Simulation summary

SevenNet-0 (machine-learned potential) run on SrCuSi2 [Cmcm] finished: shear modulus (VRH average) = 20.64 GPa, Hill-averaged Young's modulus = 56.09 GPa, Poisson's ratio from the Hill-averaged bulk and shear moduli = 0.358, polycrystalline longitudinal elastic wave velocity v_l = 4.594 km s⁻¹, transverse elastic wave velocity in the polycrystal = 2.158 km s⁻¹, θ_D from the mean sound velocity = 269.1 K
SCAN+rVV10 run on copper cyanide (CuCN) [P6mm], +2.4% (11-20) biaxial strain finished: electron effective mass m* = 0.33 m₀
PET-OMat-S (machine-learned potential) run on Au3Cu3Ga2 [Pmmm] finished: formation enthalpy = -0.10 eV atom⁻¹
DFT-PBEsol run on CaCu2Al [R-3m] finished: frequency of the lowest Γ-point optical mode (negative values denote imaginary frequencies) = 115.9 1/cm